Simulation summary

We ran PBEsol on Fe$_{3}$CoPt$_{2}$ (P2/m) and found that its length of lattice vector a is 4.394 Å, its lattice constant b is 2.707 Å, its c-axis lattice parameter is 6.398 Å, its density ρ is 13.55 g/cc, its average nearest-neighbor distance ⟨d$_{NN}$⟩ is 2.472 Å and its β angle of the conventional unit cell is 96.82 deg. We ran r2SCAN on Pt$_{2}$Sn$_{3}$ (P2$_{1}$/m) (+1.5% biaxial strain parallel to (010)) and found that its DOS within ~0.2 eV of E$_{F}$ is 0.347 states/eV per atom and its mean biaxial stress (tension positive) is 1.401 GPa. We ran PBEsol on Au$_{4}$Ag$_{2}$Cd$_{3}$ (C2/m) (remark: without LO-TO splitting) and found that its ω$_{max}$(Γ) is 162 cm⁻¹. When Ag2AuSb4 (C2/m) is calculated with r2SCAN, the DOS within ~0.2 eV of E$_{F}$ is 0.488 states/eV per atom. When carbonyl sulphide (R3m) is calculated with SevenNet-l3i5+D3(BJ) (machine-learned potential), the formation enthalpy is -0.53 eV atom⁻¹. When RbCdCl2Br (P4/mmm) (+1% uniaxial strain along [001]) is calculated with HSE06, the mean strain normal to the load axis is -0.223 %. When Pd$_{2}$S$_{3}$ (R-3) is calculated with MS-PBEl, the formation enthalpy is -0.13 eV atom⁻¹. We ran r2SCAN0 on Cd6Hg2Se5Te3 (P3m1) and found that its calculated band-gap energy is 1.15 eV. When Mg$_{2}$GeSe$_{4}$ (Fd-3m) (+0.75% biaxial strain parallel to (001)) is calculated with mBEEF, the E$_{strained}$ − E$_{unstrained}$ is 0.772 meV per atom and the mean biaxial stress (tension positive) is 0.669 GPa. We ran HSE06 on ZrTiSe4 (P2/m) (remark: doubtful: it includes the strain energy of another functional's geometry) and found that its formation enthalpy is -1.40 eV atom⁻¹. We ran PET-OMAD-S+D3(BJ) (machine-learned potential) on CuAu-ordered Ga$_{2}$PAs (P-4m2) and found that its mean atomic volume is 20.7 Å^3/atom. When Ta$_{4}$ReWTiMn (Pmm2) is calculated with PBEsol, the mean atomic volume is 15.8 Å^3/atom. When LaBr3 (R-3) (on the lattice of YBr3) is calculated with HSE06+D3, the average nearest-neighbor distance ⟨d$_{NN}$⟩ is 2.909 Å and the average distance from the La site to its 6 nearest neighbors is 2.912 Å. When GaAlN$_{2}$ (C2/m) is calculated with PBEsol+D3, the mean atomic volume is 11.7 Å^3/atom. We ran WC on La$_{3}$Au$_{3}$Bi$_{2}$AsH$_{3}$ (R3) (remark: doubtful: it includes the strain energy of another functional's geometry) and found that its formation enthalpy is -0.70 eV atom⁻¹. We ran SOGGA on Hf$_{2}$Si$_{2}$CGe$_{3}$ (Cmm2) and found that its formation enthalpy is 0.11 eV atom⁻¹.